First-principles data

r²SCAN predicts that monoclinic Zn2Sn2AsP3 [C2] has a smallest cell that fits 4H-SiC(0001) within 2% of 115 Å² and a strain at the best simple match to 4H-SiC(0001) of 7.8 %.

r²SCAN predicts that ScAlO3 perovskite [Pnma] has a smallest cell that fits 4H-SiC(0001) within 2% of 172 Å² and a strain at the best simple match to 4H-SiC(0001) of 14.6 %.

r²SCAN gives orthorhombic Ba2MgAsP [Cmc2_1] a smallest cell that fits 4H-SiC(0001) within 2% of 74 Å² and a strain at the best simple match to 4H-SiC(0001) of 23.5 %.